## wurtzite Ga₀.₇₅Sc₀.₂₅N doped with 16.7% La on the cation sites, stress-free, one quasi-random Ga28Sc12La8N48 cell, single domain
r²SCAN results
remark: the same calculation in r2SCAN+rVV10 missed its lab check
piezoelectric strain constant d33: 14.5 pm/V
piezoelectric strain constant d31: -6.5 pm/V
piezoelectric strain constant d15: -7.8 pm/V
d33,f with in-plane substrate clamping, along c: 7.69 pm/V